Calculated properties

Task: estimate the GGA-PBEsol result for CuGaW2O8 (P2, no. 3) (-0.75% biaxial strain in the (100) plane).
Answer: mean atomic volume 10.6 Å3/atom

Q: What does r²SCAN+D3(BJ) give for Ba2TiSiO6 (Fm-3m, no. 225)?
A: The mean atomic volume is 11.6 Å3/atom.